Simulation summary

[PBEsol] CaCu2O4 (#88): G = 56 GPa, E-modulus = 146 GPa
[r2SCAN+rVV10] Al(001)–AlF3(11−20) (rhombohedral trifluoride structure) interface: interfacial spacing d = 3.00 Å
[r2SCAN+rVV10 with HSE06 band edges] CaF2(111) [Fm-3m] deposited on Ba3P2O8(0001) [R-3m]: valence band offset (film relative to the substrate) = -4.29 eV, conduction band offset (film relative to the substrate) = -1.85 eV
[r2SCAN+rVV10] HfZrSi (#69), partner: Zn(0001): W_ad on Zn(0001) (r²SCAN+rVV10) = 3.33 J m-2, ratio of work of adhesion to work of cohesion for the interface with Zn(0001) (DFT, r2SCAN+rVV10) = 2.80
[r2SCAN+rVV10] Ccce AuSn4(001) on P-3m1 La2O3(0001): shortest interatomic distance across the interface = 2.12 Å, interface dipole = 0.803 eV
[r2SCAN+rVV10 with HSE06 band edges] Al2O3(01-12) [R-3c] deposited on CdCN2(01-12) [R-3m], lattice match 2: valence band offset (film relative to the substrate) = -1.38 eV, conduction band offset (film relative to the substrate) = 3.22 eV
[r2SCAN+rVV10] BaSnO3(100) [Pm-3m]/PrOBr(001) [P4/nmm] junction, lattice match 2: work of separation per unit area = 0.306 J m-2, shortest interatomic distance across the interface = 3.09 Å, interface dipole = 0.495 eV
[r2SCAN+rVV10] Mo3B2(100) [P4/mbm]/C(111) [Fd-3m] junction, lattice match 3: shortest interatomic distance across the interface = 1.62 Å
[r2SCAN+rVV10] ZrSiO4(100) [I4_1/amd]/BaZnO2(10-10) [P3_121] junction: work of separation per unit area = 1.68 J m-2, shortest interatomic distance across the interface = 2.00 Å, interface dipole = 2.31 eV
[HSE06 with spin-orbit coupling where it matters, over all directions] BiMgZnInO6 (R3), carriers: electrons: effective mass of electrons = 0.29 m₀
[r2SCAN+rVV10 with HSE06 band edges] Fm-3m Al(111) on P42/mnm TiO2(100) (remark: this method failed a lab check: a barrier's change between two metals on one substrate): Φ_Bn = 0.467 eV, Φ_Bp = 2.91 eV
[dielectric-dependent PBE0] amorphous GaLaO3 on GaN (remark: a learned potential made the glass): calculated dielectric film band gap (E_g) = 5.28 eV
[r2SCAN+rVV10] RbF(100) [Fm-3m]/NaInSe2(10-14) [R-3m] junction: work of separation per unit area = 0.411 J m-2, shortest interatomic distance across the interface = 2.28 Å, interface dipole = -1.68 eV
[r2SCAN+rVV10] P-6m2 WC(10-10) on Pnma SnSe(100) (remark: this method failed a lab check: work of separation): work of separation per unit area = 0.771 J m-2
[r2SCAN+rVV10] YF3(101) [Pnma]/CaF2(111) [Fm-3m] junction: work of separation per unit area = 0.816 J m-2, shortest interatomic distance across the interface = 2.21 Å, interface dipole = 0.553 eV
[r2SCAN+rVV10] Fm-3m Pt(100) on Pm-3m CsCl(110) (remark: this method failed a lab check: work of separation): work of separation per unit area = 0.683 J m-2